TiRuNiAl (P4mm) by DFT-PBEsol -> energy of formation -0.7 eV per atom
TiAlN2 (P-4m2) by DFT-PBEsol -> energy of formation -1.3 eV per atom
trigonal scandium aluminum nitride (ScAl$_{2}$N$_{3}$) (P3m1, #156) by DFT-r2SCAN -> energy of formation -1.6 eV per atom
Ba2MgWS6 (Fm-3m) by DFT-r2SCAN -> energy of formation -1.5 eV per atom
hexagonal hafnium molybdenum nitride (HfMoN$_{2}$) (P$\bar{6}$m2, #187) by DFT-PBE (remark: doubtful: it includes the strain energy of another functional's geometry) -> energy of formation -0.8 eV per atom
tetragonal intermetallic TaNb$_{2}$ (I4/mmm, #139) by MACE-MPA-0 (machine-learned potential) -> energy of formation 0.0 eV per atom
tetragonal sodium mercury iodide (Na$_{2}$HgI$_{4}$) (P$\bar{4}$2m, #111) by DFT-PBEsol -> energy of formation -1.0 eV per atom
tetragonal ordered AgIn$_{0.5}$Ga$_{0.5}$ (P4/mmm, #123) by DFT (LDA) -> energy of formation 0.0 eV per atom
tetragonal indium aluminum nitride (InAl$_{2}$N$_{3}$) (I$\bar{4}$m2, #119) by DFT (LDA) -> energy of formation -1.2 eV per atom
tetragonal ruthenium zirconium nitride (RuZr$_{3}$N$_{4}$) (I4/mmm, #139) by DFT-PBE -> energy of formation -1.2 eV per atom
ZnSiO3 (R-3c) by DFT-PBEsol -> energy of formation -2.0 eV per atom [measured: ZnSiO3 (phase not stated): formation enthalpy = -1262 kJ/mol]
rhombohedral ordered Sc$_{0.5}$In$_{0.5}$N (R$\bar{3}$m, #166) by DFT-PBE -> energy of formation -0.8 eV per atom
CsCl-type ruthenium monosilicide (Pm$\bar{3}$m, #221) by PET-OMAD-S (machine-learned potential) -> energy of formation -0.7 eV per atom [measured: RuSi (phase not stated): formation enthalpy = -84.5 kJ/mol (298 K)]
GaAlP2 (P3m1) by DFT-PBEsol -> energy of formation -0.5 eV per atom
hexagonal tantalum vanadium nitride (Ta$_{2}$VN$_{3}$) (P$\bar{6}$m2, #187) by PET-MAD-S 1.6 (machine-learned potential) -> energy of formation -1.3 eV per atom
Ti2HfCN2 (I4/mmm) by DFT-PBEsol -> energy of formation -1.5 eV per atom
tetragonal tantalum niobium nitride (TaNbN) (P4/nmm, #129) by WC -> energy of formation -0.8 eV per atom
tetragonal intermetallic TiRhCuAl (P4mm, #99) by DFT-PBEsol -> energy of formation -0.6 eV per atom
rhombohedral nickel yttrium sulfide (Ni$_{3}$Y$_{2}$S$_{2}$) (R$\bar{3}$m, #166) by DFT-r2SCAN -> energy of formation -0.9 eV per atom
trigonal vanadium molybdenum aluminum nitride (V$_{3}$MoAl$_{2}$N$_{2}$) (P3m1, #156) by DFT-PBEsol -> energy of formation -0.7 eV per atom
tetragonal ordered Sn$_{0.5}$Si$_{0.5}$O$_{2}$ (I$\bar{4}$, #82) by DFT (LDA) -> energy of formation -2.3 eV per atom
beta-MgPd$_{3}$ (Pm$\bar{3}$m, #221) by DFT-r2SCAN -> energy of formation -0.5 eV per atom
cubic ordered In$_{0.75}$Ga$_{0.25}$Sb (P$\bar{4}$3m, #215) by PET-OMAD-S (machine-learned potential) -> energy of formation -0.1 eV per atom
cubic zirconium niobium carbide (Zr$_{3}$NbC$_{4}$) (Pm$\bar{3}$m, #221) by DFT-PBEsol -> energy of formation -0.9 eV per atom
tetragonal intermetallic NiCu$_{2}$Al$_{3}$ (P4/mmm, #123) by DFT-r2SCAN (remark: doubtful: it includes the strain energy of another functional's geometry) -> energy of formation -0.4 eV per atom
TaTi2C3 (P-3m1) by DFT-PBE -> energy of formation -0.9 eV per atom
trigonal beryllium zinc sulfide (BeZnS$_{2}$) (P3m1, #156) by DFT (LDA) -> energy of formation -1.0 eV per atom
cubic intermetallic ZrV$_{3}$ (Fm$\bar{3}$m, #225) by DFT-r2SCAN (remark: doubtful: it includes the strain energy of another functional's geometry) -> energy of formation 0.2 eV per atom
Al3PN2 (P3m1) by DFT-PBEsol -> energy of formation -0.9 eV per atom
LaScO3 (P-6m2) by DFT-r2SCAN (remark: doubtful: it includes the strain energy of another functional's geometry) -> energy of formation -3.4 eV per atom
rhombohedral ordered Sc$_{0.25}$Al$_{0.5}$Ga$_{0.25}$N (R$\bar{3}$m, #166) by DFT-PBE (remark: doubtful: it includes the strain energy of another functional's geometry) -> energy of formation -1.1 eV per atom
cubic intermetallic HfIr$_{3}$ (Pm$\bar{3}$m, #221) by DFT-r2SCAN -> energy of formation -0.8 eV per atom